First-principles data

LAK ΔSCF on r2SCAN geometries gives a Zn atom (neighbours O at 1.96, 1.96 and 2.04 Å; H at 1.63 Å; nearest metal Zn at 2.96 Å; 1.63 Å from the defect) at interstitial H (charge -1; as H on metal; nearest metals Zn at 1.6 Å, Zn at 1.7 Å, In at 3.2 Å, In at 3.2 Å and Ga at 3.3 Å) in InGaZnO$_{4}$ in the amorphous state (remark: not checked against measurements; a learned potential made the glass; usually not the lowest form at this charge; without the cell's charged background, about 0.2 eV higher per unit of positive charge) a XPS chemical shift ΔE$_{b}$ of the Zn 2p level relative to its mean in the defect-free film of -0.21 eV.